DFT results

## amorphous SiO₂ film surface with an areal OH density of 4.1/nm², reaction O-H* + Ru(EtCp)(NC4H4) → O-Ru(EtCp)* + pyrrole (Ru(EtCp)(NC4H4) = (ethylcyclopentadienyl)(pyrrolyl)ruthenium) at a full inhibitor layer of acetic acid (bound by AcOH + OH* → C2H3O2* + H2O; 3.4 per nm²), 1.45 nm² surface unit cell, gas-phase pressure of 10 Pa
transition-state theory on rev-vdW-DF2//r2SCAN+rVV10 results
remark: not checked against measurements; from a constrained structure, not a true saddle; one patch of a glass that a learned potential made; the slab has a lower form; with estimated vibrations
Arrhenius activation energy Ea with the adsorbed state as initial state, T = 250 °C: 2.32 eV
log10 of the rate constant from the adsorbed state in s⁻¹ at 250 °C: -10.5
log10 of the rate constant of the reverse reaction in s⁻¹ at 250 °C: 2.0
log10 of the reaction probability per impingement at T = 250 °C: -23.5